Simulation summary

r2SCAN+U+rVV10 shifted to the HSE06 gap predicts that Pb3MnBr8 (No. 21) has a direct-transition absorption onset at α = 1 × 10⁴ cm⁻¹ of 2.94 eV, a calculated absorption onset relative to the band gap of 0.08 eV, a direct-transition absorption onset at α = 10 × 10⁴ cm⁻¹ of 3.23 eV, an α_direct at λ = 589 nm of 0.00 per μm and a theoretical maximum power conversion efficiency of a 0.5 μm thick solar cell from direct absorption of 5.2 %.
r2SCAN+rVV10 shifted to the HSE06 gap predicts that C10H24ClGaN2O2 (No. 2) has a direct-transition absorption onset at α = 1 × 10⁴ cm⁻¹ of 6.58 eV, a calculated absorption onset relative to the band gap of 0.24 eV, a direct-transition absorption onset at α = 10 × 10⁴ cm⁻¹ of 7.00 eV, an α_direct at λ = 589 nm of 0.00 per μm and a theoretical maximum power conversion efficiency of a 0.5 μm thick solar cell from direct absorption of 0.0 %.
r2SCAN+rVV10 shifted to the HSE06 gap predicts that K3BiP2S8 (No. 19) has a direct-transition absorption onset at α = 1 × 10⁴ cm⁻¹ of 3.29 eV, a calculated absorption onset relative to the band gap of 0.43 eV, a direct-transition absorption onset at α = 10 × 10⁴ cm⁻¹ of 3.72 eV, an α_direct at λ = 589 nm of 0.00 per μm and a theoretical maximum power conversion efficiency of a 0.5 μm thick solar cell from direct absorption of 2.8 %.
r2SCAN shifted to the HSE06 gap predicts that K3InV2O8 (P-3m1) has a direct-transition absorption onset at α = 1 × 10⁴ cm⁻¹ of 5.26 eV, a calculated absorption onset relative to the band gap of 0.18 eV, a direct-transition absorption onset at α = 10 × 10⁴ cm⁻¹ of 5.35 eV, an α_direct at λ = 589 nm of 0.00 per μm and a theoretical maximum power conversion efficiency of a 0.5 μm thick solar cell from direct absorption of 0.0 %.
r2SCAN+rVV10 shifted to the HSE06 gap gives K3GdCl6 (No. 14) a direct-transition absorption onset at α = 1 × 10⁴ cm⁻¹ of 6.66 eV, a calculated absorption onset relative to the band gap of 0.05 eV, a direct-transition absorption onset at α = 10 × 10⁴ cm⁻¹ of 7.90 eV, an α_direct at λ = 589 nm of 0.00 per μm and a theoretical maximum power conversion efficiency of a 0.5 μm thick solar cell from direct absorption of 0.0 %.
r2SCAN+rVV10 shifted to the HSE06 gap gives Ba2AlSbS5 (No. 62) a direct-transition absorption onset at α = 1 × 10⁴ cm⁻¹ of 3.52 eV, a calculated absorption onset relative to the band gap of 0.22 eV, a direct-transition absorption onset at α = 10 × 10⁴ cm⁻¹ of 3.68 eV, an α_direct at λ = 589 nm of 0.00 per μm and a theoretical maximum power conversion efficiency of a 0.5 μm thick solar cell from direct absorption of 1.1 %.
r2SCAN+U shifted to the HSE06 gap gives Li4Fe2SiO7 (No. 2) a direct-transition absorption onset at α = 1 × 10⁴ cm⁻¹ of 3.71 eV, a calculated absorption onset relative to the band gap of 0.32 eV, a direct-transition absorption onset at α = 10 × 10⁴ cm⁻¹ of 4.33 eV, an α_direct at λ = 589 nm of 0.00 per μm and a theoretical maximum power conversion efficiency of a 0.5 μm thick solar cell from direct absorption of 0.7 %.
r2SCAN shifted to the HSE06 gap gives Rb3ScO3 (C2/m) a direct-transition absorption onset at α = 1 × 10⁴ cm⁻¹ of 4.52 eV, a calculated absorption onset relative to the band gap of 0.50 eV, a direct-transition absorption onset at α = 10 × 10⁴ cm⁻¹ of 5.57 eV, an α_direct at λ = 589 nm of 0.00 per μm and a theoretical maximum power conversion efficiency of a 0.5 μm thick solar cell from direct absorption of 0.0 %.
r2SCAN+rVV10 shifted to the HSE06 gap predicts that C6H2N3O7Tl (No. 14) has a direct-transition absorption onset at α = 1 × 10⁴ cm⁻¹ of 2.84 eV, a calculated absorption onset relative to the band gap of 0.06 eV, a direct-transition absorption onset at α = 10 × 10⁴ cm⁻¹ of 2.90 eV, an α_direct at λ = 589 nm of 0.00 per μm and a theoretical maximum power conversion efficiency of a 0.5 μm thick solar cell from direct absorption of 6.4 %.
r2SCAN shifted to the HSE06 gap predicts that CsNp(AsO4)2 (No. 147) has a direct-transition absorption onset at α = 1 × 10⁴ cm⁻¹ of 3.26 eV, a calculated absorption onset relative to the band gap of 0.03 eV, a direct-transition absorption onset at α = 10 × 10⁴ cm⁻¹ of 4.49 eV, an α_direct at λ = 589 nm of 0.00 per μm and a theoretical maximum power conversion efficiency of a 0.5 μm thick solar cell from direct absorption of 1.3 %.
r2SCAN+rVV10 shifted to the HSE06 gap gives C11H19N3O6 (No. 2) a direct-transition absorption onset at α = 1 × 10⁴ cm⁻¹ of 4.77 eV, a calculated absorption onset relative to the band gap of 0.09 eV, a direct-transition absorption onset at α = 10 × 10⁴ cm⁻¹ of 5.27 eV, an α_direct at λ = 589 nm of 0.00 per μm and a theoretical maximum power conversion efficiency of a 0.5 μm thick solar cell from direct absorption of 0.0 %.
r2SCAN+U+rVV10 shifted to the HSE06 gap gives KZnMnCl5 (No. 15) a direct-transition absorption onset at α = 1 × 10⁴ cm⁻¹ of 5.41 eV, a calculated absorption onset relative to the band gap of 0.36 eV, a direct-transition absorption onset at α = 10 × 10⁴ cm⁻¹ of 5.64 eV, an α_direct at λ = 589 nm of 0.00 per μm and a theoretical maximum power conversion efficiency of a 0.5 μm thick solar cell from direct absorption of 0.0 %.
r2SCAN+rVV10 shifted to the HSE06 gap gives Rb5I4Cl (No. 71) a direct-transition absorption onset at α = 1 × 10⁴ cm⁻¹ of 4.96 eV, a calculated absorption onset relative to the band gap of 0.06 eV, a direct-transition absorption onset at α = 10 × 10⁴ cm⁻¹ of 5.91 eV, an α_direct at λ = 589 nm of 0.00 per μm and a theoretical maximum power conversion efficiency of a 0.5 μm thick solar cell from direct absorption of 0.0 %.
r2SCAN+rVV10 shifted to the HSE06 gap gives C24H21F2NO3 (No. 1) a direct-transition absorption onset at α = 1 × 10⁴ cm⁻¹ of 4.51 eV, a calculated absorption onset relative to the band gap of 0.01 eV, a direct-transition absorption onset at α = 10 × 10⁴ cm⁻¹ of 4.82 eV, an α_direct at λ = 589 nm of 0.00 per μm and a theoretical maximum power conversion efficiency of a 0.5 μm thick solar cell from direct absorption of 0.0 %.
r2SCAN+rVV10 shifted to the HSE06 gap predicts that C16H12CoO6 (P21/c) has a direct-transition absorption onset at α = 1 × 10⁴ cm⁻¹ of 3.44 eV, a calculated absorption onset relative to the band gap of 0.26 eV, a direct-transition absorption onset at α = 10 × 10⁴ cm⁻¹ of 4.64 eV, an α_direct at λ = 589 nm of 0.00 per μm and a theoretical maximum power conversion efficiency of a 0.5 μm thick solar cell from direct absorption of 1.3 %.
r2SCAN+U+rVV10 shifted to the HSE06 gap gives C4H17MnN3O10S (No. 2) a direct-transition absorption onset at α = 1 × 10⁴ cm⁻¹ of 3.96 eV, a calculated absorption onset relative to the band gap of 0.56 eV, a direct-transition absorption onset at α = 10 × 10⁴ cm⁻¹ of 4.02 eV, an α_direct at λ = 589 nm of 0.00 per μm and a theoretical maximum power conversion efficiency of a 0.5 μm thick solar cell from direct absorption of 0.2 %.
r2SCAN shifted to the HSE06 gap predicts that Y(SH)3 (No. 176) has a direct-transition absorption onset at α = 1 × 10⁴ cm⁻¹ of 4.13 eV, a calculated absorption onset relative to the band gap of 0.91 eV, a direct-transition absorption onset at α = 10 × 10⁴ cm⁻¹ of 4.59 eV, an α_direct at λ = 589 nm of 0.00 per μm and a theoretical maximum power conversion efficiency of a 0.5 μm thick solar cell from direct absorption of 0.1 %.
r2SCAN shifted to the HSE06 gap + spin-orbit coupling predicts that K3NpO4(OH)2 (No. 56) has a direct-transition absorption onset at α = 1 × 10⁴ cm⁻¹ of 3.71 eV, a calculated absorption onset relative to the band gap of 0.46 eV, a direct-transition absorption onset at α = 10 × 10⁴ cm⁻¹ of 4.70 eV, an α_direct at λ = 589 nm of 0.00 per μm and a theoretical maximum power conversion efficiency of a 0.5 μm thick solar cell from direct absorption of 1.1 %.
r2SCAN shifted to the HSE06 gap gives AgSnF5 (No. 15) a direct-transition absorption onset at α = 1 × 10⁴ cm⁻¹ of 3.74 eV, a calculated absorption onset relative to the band gap of 0.47 eV, a direct-transition absorption onset at α = 10 × 10⁴ cm⁻¹ of 6.90 eV, an α_direct at λ = 589 nm of 0.00 per μm and a theoretical maximum power conversion efficiency of a 0.5 μm thick solar cell from direct absorption of 0.8 %.
r2SCAN+U shifted to the HSE06 gap gives KFeCl2F (No. 123) a direct-transition absorption onset at α = 1 × 10⁴ cm⁻¹ of 5.47 eV, a calculated absorption onset relative to the band gap of 1.36 eV, a direct-transition absorption onset at α = 10 × 10⁴ cm⁻¹ of 5.85 eV, an α_direct at λ = 589 nm of 0.00 per μm and a theoretical maximum power conversion efficiency of a 0.5 μm thick solar cell from direct absorption of 0.0 %.
r2SCAN shifted to the HSE06 gap predicts that RbAgYF5 (No. 15) has a direct-transition absorption onset at α = 1 × 10⁴ cm⁻¹ of 5.72 eV, a calculated absorption onset relative to the band gap of 0.87 eV, a direct-transition absorption onset at α = 10 × 10⁴ cm⁻¹ of 8.10 eV, an α_direct at λ = 589 nm of 0.00 per μm and a theoretical maximum power conversion efficiency of a 0.5 μm thick solar cell from direct absorption of 0.0 %.
r2SCAN+rVV10 shifted to the HSE06 gap gives Rb2Ac2ZrS6 (C2/m) a direct-transition absorption onset at α = 1 × 10⁴ cm⁻¹ of 3.46 eV, a calculated absorption onset relative to the band gap of 0.20 eV, a direct-transition absorption onset at α = 10 × 10⁴ cm⁻¹ of 3.58 eV, an α_direct at λ = 589 nm of 0.00 per μm and a theoretical maximum power conversion efficiency of a 0.5 μm thick solar cell from direct absorption of 1.4 %.
r2SCAN+U shifted to the HSE06 gap predicts that NaZnCrF6 (No. 163) has a direct-transition absorption onset at α = 1 × 10⁴ cm⁻¹ of 6.09 eV, a calculated absorption onset relative to the band gap of 0.08 eV, a direct-transition absorption onset at α = 10 × 10⁴ cm⁻¹ of 7.62 eV, an α_direct at λ = 589 nm of 0.00 per μm and a theoretical maximum power conversion efficiency of a 0.5 μm thick solar cell from direct absorption of 0.0 %.
r2SCAN shifted to the HSE06 gap predicts that La5Gd3O12 (No. 1) has a direct-transition absorption onset at α = 1 × 10⁴ cm⁻¹ of 5.27 eV, a calculated absorption onset relative to the band gap of 0.19 eV, a direct-transition absorption onset at α = 10 × 10⁴ cm⁻¹ of 5.77 eV, an α_direct at λ = 589 nm of 0.00 per μm and a theoretical maximum power conversion efficiency of a 0.5 μm thick solar cell from direct absorption of 0.0 %.